At the Boltzmann equation in PET-MAD, on a structure that the potential relaxed and DFT didn't level, GaAl2P3 (P3m1) (temperature: 300) shows an off-diagonal fraction κ$_{OD}$/κ$_{L}$ at 300 K (phonon Boltzmann transport, MLFF) of 0.44 %, a Γ$_{4ph}$/Γ$_{total}$ of heat-carrying modes (300 K, BTE, ML potential) of 7.6 %, a phonon mean free path at 50% cumulative lattice thermal conductivity at 300 K (BTE, machine-learning potential) of 219.7 nm, a κ$_{L}$ along a at 300 K (MLIP, BTE) of 56.13 W/mK, a MLIP-based phonon thermal conductivity in the b direction at 300 K from Boltzmann transport theory of 56.13 W/mK and a κ$_{L}$,c(300 K) from MLIP + phonon BTE of 35.91 W/mK.
According to r²SCAN, AlCo$_{3}$Lu$_{2}$ (R$\bar{3}$m) (remark: the magnetic order is undecided) has a net spin moment of 0.64 μ_B/atom.
According to r²SCAN, PaSc3Pd12 (P4/mmm) has a net spin moment of 0.00 μ_B/atom.
At the r²SCAN level, CoGa$_{6}$In$_{2}$ (Fm$\bar{3}$m) shows a mass density of 7.02 g cm⁻³, a signed distance to the hull of all other phases (positive above) of 153 meV per atom, an E$_{coh}$ per atom of 2.87 eV atom⁻¹ and a density of states at the Fermi energy of 0.28 per eV per atom.
According to r²SCAN, the (2 0 $\bar{1}$) facet of In$_{3}$Li$_{6}$Sn (P2$_{1}$/m) has an E$_{vac}$ − E$_{F}$ of 3.40 eV.
According to r2SCAN+rVV10, the (1 1 0) facet of Ta$_{11}$W$_{5}$ (Pm) has a surface energy γ of 3.17 J/m^2.
At the r2SCAN+DMFT at 600 K with a fixed double counting level, Cr$_{8}$Re (I4/mmm) (double counting: fixed, kelvin: 600, wavelength: 250) shows a PM-phase bandgap E$_{g}$ in the DMFT calculation of optical spectra of 0.0 eV and a 250 nm optical reflectivity within DMFT of 66 %.
At the r2SCAN+rVV10 level, Ba$_{2}$HgI$_{6}$ (P2$_{1}$/c) shows a volume per atom of 40.9 Å^3/atom.
According to r2SCAN+rVV10, ZrSeS (P3m1) has a r2SCAN-BTE κ$_{l}$ ∥ a at 300 K of 12.56 W/mK, a lattice contribution to the thermal conductivity along b at 300 K (Boltzmann transport, r2SCAN meta-GGA) of 12.56 W/mK, a phonon thermal conductivity along the c axis at 300 K from r2SCAN Boltzmann transport calculations of 3.15 W/mK, a MFP below which phonons contribute 50% of κ$_{lat}$ at 300 K (r²SCAN, BTE) of 67.2 nm, a mean κ$_{lat}$ at 300 K with no phonon–isotope scattering (r2SCAN phonon BTE) of 9.61 W/mK and a four-phonon contribution to the total scattering rate of heat-carrying phonons at 300 K (BTE, r2SCAN) of 7.0 %.
According to Boltzmann equation in r2SCAN+rVV10, Li2MgH4 (Pbam) has a fraction of the phonon thermal conductivity carried by interband tunneling at 300 K (r2SCAN BTE) of 7.15 %, a lattice thermal conductivity anisotropy ratio κ$_{max}$/κ$_{min}$ at 300 K (BTE, r2SCAN) of 1.81, a lattice thermal conductivity along the least conductive direction at 300 K (BTE, r2SCAN) of 5.23 W/mK, a mean phonon Γ/ω at 300 K (r2SCAN BTE) of 5.08 % and an average lattice thermal conductivity at 300 K (r2SCAN+rVV10) of 6.81 W/mK.
At the HSE06 level, Zn2SnSe4 (I-42m) shows a calculated electronic band gap of 1.99 eV.
At the r2SCAN+rVV10 level, O$_{8}$RbV$_{3}$ (P2$_{1}$/m) shows a mass density of 3.80 g cm⁻³, a signed distance to the hull of all other phases (positive above) of -14 meV per atom and an E$_{coh}$ per atom of 5.77 eV atom⁻¹.
According to r²SCAN, eta-Fe$_{3}$NW$_{3}$ has a formation enthalpy of -0.05 eV atom⁻¹.
According to r²SCAN, CoRu3 (P63/mmc) has a formation enthalpy of 0.13 eV atom⁻¹.
According to r²SCAN, the (1 0 1) facet of AgHg$_{2}$InTe$_{4}$ (I$\bar{4}$2m) (remark: perhaps lowered by a distortion) has a surface energy γ of 0.22 J/m^2.
At the r2SCAN, of the electrons alone, at long wavelengths level, barium zinc oxide (P3$_{1}$21) shows a birefringence magnitude of 0.012 and a n of 1.971.